DFT results

Within r²SCAN, Al3Ge2Sb2 (R3) is found to have a B_0 of 58 GPa.